At the WC level, PbZrO₃ [R-3c] (+1.5% shear deformation between [1-100] and [0001]) shows an orientationally averaged effective hole mass (harmonic average) of 0.758 m₀. At the r²SCAN level, MgBe3Ge4P8 [C2] (-2.25% biaxial strain in the (001) plane, other dimensions held) shows an orientationally averaged effective hole mass (harmonic average) of 0.317 m₀ and a mean in-plane stress σ_∥ (positive = tensile) of -5.222 GPa. At the TASK level, MgWN2 [P63/mmc] shows an orientationally averaged effective hole mass (harmonic average) of 0.357 m₀. According to rVV10, CF₂OS [P2₁/c] (biaxial ε_∥ = -1.5%, (010) plane) (remark: doubtful) has an orientationally averaged effective hole mass (harmonic average) of 2.913 m₀.